{"compound": "(0001)-oriented wurtzite-phase ZnO, surface-hydroxylated to 5.6 bridging OH groups/nm²", "system": "surface Zn atom (bonded to 3 O, and to O of the adsorbate; 1.4 Å below the adsorbate-free surface's top heavy atom; one of 2 alike) beside reacted acetylacetone (enol) (split into C5H7O2 (on Zn) and H (on O)), surface coverage 0.92 nm⁻²", "method": "r²SCAN ΔSCF on r²SCAN+rVV10 geometries", "remark": "the slab has an unscreened polarization field; other products may be lower", "ΔBE_final(Zn 2p3/2) vs. substrate peak [eV]": 0.09}